Simulation summary

PET-MAD-S 1.6+D3(BJ) (machine-learned potential) predicts that Sn4S5Se3 in P3m1 has an enthalpy of formation of -0.53 eV per atom.

PBE gives Co3Pd in C2/m (spins ferromagnetic) a magnetic moment per atom of 1.40 Bohr magnetons per atom.

r2SCAN gives BiFeVO5 in P-1 a largest atomic spin magnetic moment of 3.670 Bohr magnetons.

PBE gives pyrochlore lanthanum dititanate in Fd3̄m (+3% (001) biaxial strain) a CBM effective mass of 0.93 m₀.

r2SCAN gives CuLiS₈Ti₄ in F4̄3m (ε_[111] = +1%, uniaxial) a V/N of 18.2 Å^3/atom.

MACE-MPA-0 (machine-learned potential) predicts that AlGa₂InSb₄ in R3m has an incompressibility of 47 GPa.

LDA predicts that fluorite hafnia has a hole effective mass (harmonic mean over directions) of 0.712 m₀.

PBEsol gives Ge₃N₂O₃ in Cmc2₁ (remark: doubtful: it includes the strain energy of another functional's geometry) an enthalpy of formation of -0.89 eV per atom.

PBE predicts that C₄NbSi₃ in P3m1 has a density of states within about 0.2 eV of the Fermi energy of 0.409 states/eV per atom.

When unstrained NaNO2 (Imm2) is measured, the optical gap is 3.14 eV (single crystal, 298 K, approximate, optical absorption edge). GW (G0W0 from PBE) predicts that NaNO2 in Imm2 (-3.6% biaxial strain in the (100) plane) has a calculated direct gap Eg,dir of 6.824 eV.

r2SCAN predicts that yttrium phosphide (YP) in Fm3̄m has a ν_VRH of 0.211, a longitudinal sound velocity vl (polycrystalline) of 6.370 km/s, a shear sound speed (polycrystalline) of 3.854 km/s and a Debye characteristic temperature from elastic data of 446.5 K.

PBEsol gives CsS₃Ta in P6₃mc an enthalpy of formation of -1.17 eV per atom.

Measurements on GaAs (F-43m) find a shear modulus of 46.6 GPa. Measurements on GaAs (zincblende, F-43m) find a Young's modulus of 120 GPa. PW91 gives wurtzite gallium arsenide a GH of 40.04 GPa, a Hill-averaged Young's modulus of 98.57 GPa, an elastic stiffness c11 of 120.7 GPa, an elastic stiffness c12 of 38.07 GPa and an elastic stiffness c13 of 23.18 GPa.

r2SCAN gives O₈Si₃Sn in C2/m (+1% (100) biaxial strain) a CBM effective mass of 0.38 m₀.

PBEsol gives potassium bismuthate (KBiO₃) in Pm3̄m (at the lattice parameters of KNbO₃) a GH of 106.3 GPa, a Hill-averaged Young's modulus of 271.9 GPa, an elastic stiffness c12 of 69.33 GPa, an elastic stiffness c44 of 66.65 GPa, a ν_VRH of 0.279 and a longitudinal sound velocity vl (polycrystalline) of 6.683 km/s.

PBE predicts that HfO₇SiY₂ in Cm (remark: doubtful) has a hole effective mass (harmonic mean over directions) of 1.689 m₀.